Simulation summary

crystal & space group & functional & remark & result \\
\hline
CuPdV$_2$ & P4/mmm, no. 123 & AM05 & without LO-TO splitting & ω$_{max}$(Γ) 268 cm-1 \\
PdTeO3 & P21/m & HSE12 & - & threshold energy for strong absorption (10 per micrometer) 3.837 eV; optical reflectivity at a wavelength of 589 nm 15.44 %; n(589 nm) 2.295; optical extinction coefficient at a wavelength of 589 nm 0.000; n(193 nm) 2.611; optical extinction coefficient at a wavelength of 193 nm 1.571 \\